Simulation summary

## CrSe2 (C2/m)
r2SCAN results
shear modulus G: 13 GPa
Young's modulus E: 33 GPa

## AsSeTe (C2/m)
r2SCAN+rVV10 results
shear modulus G: 13 GPa
Young's modulus E: 34 GPa

## IrLiO4 (Cmmm)
r2SCAN results
shear modulus G: 40 GPa
Young's modulus E: 104 GPa

## TaTe4 (P4/mcc)
r2SCAN+rVV10 results
shear modulus G: 24 GPa
Young's modulus E: 62 GPa

## CsNi2Te3 (R-3m)
r2SCAN+rVV10 results
shear modulus G: 16 GPa
Young's modulus E: 40 GPa

## Se2Si (I-42d)
r2SCAN results
shear modulus G: 17 GPa
Young's modulus E: 42 GPa

## La2Pd (C2/m)
r2SCAN results
shear modulus G: 16 GPa
Young's modulus E: 42 GPa

## Li3NbO4 (C2/m)
r2SCAN results
shear modulus G: 58 GPa
Young's modulus E: 145 GPa

## In3Ni2 (P-3m1)
r2SCAN results
shear modulus G: 55 GPa
Young's modulus E: 142 GPa

## CaThSi2 (C2/c)
r2SCAN results
shear modulus G: 47 GPa
Young's modulus E: 118 GPa

## CsGdO2 (P63/mmc)
r2SCAN results
shear modulus G: 41 GPa
Young's modulus E: 105 GPa

## BiCuO12Sr3Ti3 (R3c)
r2SCAN results
shear modulus G: 81 GPa
Young's modulus E: 204 GPa